First-principles data

* Mg₂NiCu₃ [R3̄m], aluminum substituting for magnesium, 1/8 substitution: PBEsol substitution energy E_sub -0.09 eV
* Ca2Ga2O5 [Ima2], Ge substituting for O (4-fold site), 1 in 20: LDA (remark: doubtful: it includes the strain energy of another functional's geometry) substitution energy E_sub 9.45 eV
* La6In2CO [Fm-3m], Cl substituting for C, 1 in 4: PET-OMAD-S (machine-learned potential) substitution energy E_sub -2.17 eV
* 2H-WS₂ [P6₃/mmc], iridium substituting for tungsten, 1/8 substitution: rev-vdW-DF2 substitution energy E_sub 3.91 eV
* Hf₂InN [R3̄m], boron substituting for nitrogen, 1/7 substitution: r2SCAN+SOC (remark: doubtful) substitution energy E_sub 1.39 eV
* ordered In₀.₈Al₀.₂As₀.₈Sb₀.₂ [I4̄m2], cadmium substituting for aluminum, 1/5 substitution: mBEEF (remark: doubtful: it includes the strain energy of another functional's geometry) substitution energy E_sub 1.10 eV
* Ba₂CuZn [P6₃/mmc], cadmium substituting for copper, 1/8 substitution: r2SCAN (remark: doubtful) substitution energy E_sub -0.21 eV
* B-type Sc₂O₃ [C2/m], cadmium substituting for scandium (site 2 of 3), 1/18 substitution: LDA (remark: doubtful: it includes the strain energy of another functional's geometry) substitution energy E_sub 8.42 eV
* A15 Mo₃Pt [Pm3̄n], palladium substituting for platinum, 1/8 substitution: r2SCAN substitution energy E_sub 0.82 eV
* La3GaO [R-3m], N substituting for O, 1 in 7: LDA (remark: doubtful: it includes the strain energy of another functional's geometry) substitution energy E_sub 2.66 eV
* Zr₂AuAl₂ [P4/mbm], silver substituting for gold, 1/8 substitution: PBEsol substitution energy E_sub 1.07 eV
* ordered Sn₀.₇₅Ge₀.₂₅S₀.₂₅Se₁.₇₅ [P3m1], bromine substituting for selenium (site 6 of 7), 1/21 substitution: HSE06+D3(BJ) (remark: doubtful: it includes the strain energy of another functional's geometry) substitution energy E_sub -0.16 eV
* B2 TiCo [Pm3̄m], lithium substituting for titanium, 1/16 substitution: MACE-MPA-0 (machine-learned potential) substitution energy E_sub 0.42 eV
* KNbO3 [Amm2], Ru substituting for Nb, 1 in 8: r2SCAN+D3(BJ)-ATM substitution energy E_sub 7.05 eV
* Pb₃SnSe₂Te₂ [P1], arsenic substituting for tellurium (next to 4 Pb and 2 Sn), 1/8 substitution: HSE06 (remark: doubtful: it includes the strain energy of another functional's geometry) substitution energy E_sub 1.19 eV
* Ta₃W₄Mo [P4/mmm], niobium substituting for tantalum (site 2 of 2), 1/12 substitution: HSE06 substitution energy E_sub 0.13 eV
* TaMoN [P4/nmm], magnesium substituting for molybdenum, 1/8 substitution: MACE-MPA-0 (machine-learned potential) substitution energy E_sub 1.18 eV
* SrLaSi₄ [I4̄m2], barium substituting for strontium, 1/9 substitution: HSE06 (remark: doubtful: it includes the strain energy of another functional's geometry) substitution energy E_sub 0.18 eV
* Zr₃NbC₂N₂ [R3̄m], tantalum substituting for niobium, 1/4 substitution: r2SCAN substitution energy E_sub -0.16 eV
* Sr₂OI₂ [Ibam], sulfur substituting for iodine, 1/12 substitution: HSE06 substitution energy E_sub 2.03 eV
* Ta₂AuAl [P4/mmm], indium substituting for aluminum, 1/8 substitution: r2SCAN substitution energy E_sub 1.41 eV
* NbNiAl2 [P4/mmm], Si substituting for Al, 1 in 16: LDA (remark: doubtful: it includes the strain energy of another functional's geometry) substitution energy E_sub 0.07 eV
* Hf4SnC2Bi [P-6m2], Al substituting for Sn, 1 in 4: vdW-DF3-opt2 (remark: doubtful: it includes the strain energy of another functional's geometry) substitution energy E_sub 0.31 eV
* ordered AgCd₀.₅Zn₁.₅GaS₄ [P1], chlorine substituting for sulfur (site 2 of 8), 1/16 substitution: MACE-MPA-0 (machine-learned potential) substitution energy E_sub -0.03 eV